Calculated properties

[r2SCAN with HSE06 band edges] MgCuAs [P4/nmm], Ge on As's site, in the growth that favours it most: ΔE_f(q = 0) with the Fermi energy at the VBM = 0.93 eV, ΔE_f(q = -1) with the Fermi energy at the VBM = 0.94 eV
[r2SCAN with HSE06 band edges] wurtz-stannite CdCu₂SiS₄, substitutional Mg impurity at the Cu site (MgCu), growth conditions most conducive to defect formation (remark: further charges may be stable): ΔE_f(q = +1) with the Fermi energy at the VBM = -0.36 eV, ΔE_f(q = 0) with the Fermi energy at the VBM = 1.94 eV, ΔE_f(q = -1) with the Fermi energy at the VBM = 4.75 eV